A sheet of TaPtS2Se2 (Cm) (4 layers) was studied in HSE12s (remark: doubtful), where its work function equals 4.76 eV.
Within DFT-HSE06, the (100) facet of TiPd₅Cu₂ intermetallic (I4/mmm) (5.9 Å thick) is found to have a work function of 4.61 eV.
Within DFT (LDA), the (11-20) surface of V3CoNi2Si3 (P3m1) (5.6 Å film) is found to have a work function of 4.67 eV.
Within DFT-PBEsol, the (112̄0) facet of RuPt intermetallic (R3̄m) (4.1 Å thick) is found to have a work function of 5.05 eV.
Within DFT (LDA), the (001) surface of marcasite-type NiSe2 (Pnnm) (7.3 Å film) is found to have a work function of 4.93 eV.
Bi₃AsSe₂(010) (C2/c) (6.9 Å thick) was studied in HISS, where its work function equals 4.32 eV.
Within DFT-r2SCAN, a (100) film of Ti₃PdAl₂ intermetallic (~10 Å thick ({110} of the parent tetragonal lattice), outermost Al replaced by Ga) (remark: doubtful) is found to have a work function of 3.89 eV.
Within HSE12, the (100) surface of Ag3CuIn (Pnma) (13.9 Å film) is found to have a work function of 4.19 eV.